hybrid DFT (HSE06) predicts that HfNbP₂ (space group R3m) has an electronic DOS in a window of about ±0.2 eV centered on the Fermi energy of 0.488 states/eV per atom and a ⟨vF⟩ of 4.812 10⁵ m/s.

DFT (r2SCAN) gives MgTeO4 (space group I-4) a frequency of the lowest Γ-point optical mode (negative values denote imaginary frequencies) of 93.90 cm^-1.

optB86b-vdW predicts that ZrPS (space group P4/nmm) has an electronic DOS in a window of about ±0.2 eV centered on the Fermi energy of 0.329 states/eV per atom.

SevenNet-l3i5+D3(BJ) (machine-learned potential) gives GaTaO₄ (space group C2/m) a heat of formation of -2.45 eV per atom.